Computed values

ilmenite magnesium metatitanate by HSE → calculated widest DOS gap near the Fermi level E_F 5.369 eV, calculated energy separation between the highest filled and lowest empty states 5.369 eV; vs experiment: band gap = 3.7 eV (geikielite)